First-principles data

formula  space group  case  theory  remark  result
Mo-site Nb paired with a neighbouring S vacancy in free-standing ML 2H-MoS$_2$  -  -  rev-vdW-DF2  not checked against measurements  binding energy (positive if they attract) (between neutral defects) 0.15 eV
vacancy of Se beside a vacancy of Se across the layer in free-standing monolayer 2H-MoSe2  -  -  HSE06  not checked against measurements  binding energy (positive if they attract) (between neutral defects) 0.34 eV
Sn on In's site beside a vacancy of Se in free-standing monolayer InSe  -  -  r²SCAN+rVV10  not checked against measurements  binding energy (positive if they attract) (between neutral defects) 0.79 eV
Ni$_3$Si (trinickel silicide)  No. 221  nickel–silicon divacancy  RPBE  not checked against measurements; uses lower magnetic states in which it wasn't relaxed  binding energy (positive if they attract) (Si vacancy and Ni vacancy) 0.03 eV
tantalum substituting for molybdenum next to one hydrogen adatom in free-standing monolayer 2H-MoTe$_2$  -  -  rev-vdW-DF2  the same atoms are lower as another defect; not checked against measurements  binding energy (positive if they attract) (between neutral defects) 1.11 eV
W-site Sn paired with a neighbouring Se vacancy in free-standing ML 2H-WSe$_2$  -  -  HSE06  not checked against measurements  binding energy (positive if they attract) (between neutral defects) 1.24 eV
Al$_8$Mo$_3$  No. 12  Al_Mo-V_Mo pair, lattice parameter β = 101 deg  r2SCAN  not checked against measurements; uses lower magnetic states in which it wasn't relaxed  binding energy (positive if they attract) (Mo vacancy and Al on Mo's site) 0.31 eV
AuAl  P21/m  Au on Al's site paired with one Al vacancy, cell with β = 92°  RPBE  not checked against measurements  binding energy (positive if they attract) (Al vacancy and Au on Al's site) 0.07 eV